Crystal & Space group & Case & Functional & Result \\
\hline
ordered PtSe$_{0.5}$S$_{1.5}$ & C2/m & evaluated at temperature T = 600 K & r2SCAN+rVV10 & median free path (heat carriers) 100 nm; median speed (heat carriers) 2.8 km/s; median lifetime (heat carriers) 30 ps \\
Ca3MnO4 & C2/m & - & r2SCAN+U & isochoric specific heat at 298 K 0.703 J/(g K) \\